Calculated properties

Q: What does LAK on r2SCAN geometries give for InGaZnO4 (R3m) with Ta on 6.25% of the Zn sites (7.7×10²⁰ cm⁻³) (crystal with Ga and Zn in separate layers, periodic array of neutral dopants, at the undoped r2SCAN lattice, site symmetry m, no spin-orbit coupling) (remark: not checked against measurements)?
A: The shift of the valence band edge on doping (aligned at the host's cores) is -0.069 eV, the spectral weight kept by the valence band edge is 76 %, the share of the valence band edge on Ta is 0.1 %, the shift of the conduction band edge on doping (aligned at the host's cores) is -0.060 eV, the spectral weight kept by the conduction band edge is 99 % and the share of the conduction band edge on Ta is 0.5 %.

Q: What does DFT (r2SCAN) give for a Si dangling bond (backed by two O and one Si) with added Cl near the interface of SiO2 on Si(111) (1.4 Å deep in a-SiO₂, measured from interface 1) (remark: one site in one model; the site was built around H, so may be tight; a lower structure may be missing; not checked against measurements)?
A: The binding energy (positive if bound) relative to a free Cl atom (charge 0 before and after) is 4.72 eV, the binding energy (positive if bound) relative to a free Cl atom (Fermi level at the VBM of Si) is 4.39 eV, the binding energy (positive if bound) relative to a free Cl atom (Fermi level at mid-gap of Si) is 4.72 eV and the binding energy (positive if bound) relative to a free Cl atom (Fermi level at the CBM of Si) is 4.72 eV.

Q: What does harmonic transition-state theory on optB88-vdW//rev-vdW-DF2 give for the reaction Ru(PhEt)(chd)* + O* → Ru(cyclo[CH2CHCHCHCHCH])(PhEt)* + OH* on Ru(10-11) (PhEt: ethylbenzene, chd: 1,3-cyclohexadiene) (remark: the same calculation in rev-vdW-DF2 missed its lab check on barriers; an adsorbate's ring lies on the surface, and has nearly left its metal; a lower path, on which other bonds change too, may exist)?
A: The log10 of the backward rate constant in s⁻¹ (300 °C, per site at unit coverages) is -28.1.

Q: What does HSE06 on r2SCAN geometries give for an In atom (bonded to 5 O; 3.23 Å from the defect) at an O vacancy with one H 2.3 Å away (charge -1; as H on metal; the missing O was bonded to 1 In and 2 Ga; the metals nearest to the vacant site are Ga at 1.7 Å, In at 1.7 Å, Ga at 2.2 Å, Zn at 3.2 Å and In at 3.2 Å) in amorphous mixed oxide of indium, gallium and zinc in the atomic proportions 2:1:1 (remark: such values missed their lab check, which had only other elements; a learned potential made the glass; it may ionize in a larger cell; metals trap two of the electrons, and in HSE06 such forms are almost never as stable as charge +1)?
A: The quadrupole coupling C_Q of ¹¹⁵In is 200 MHz.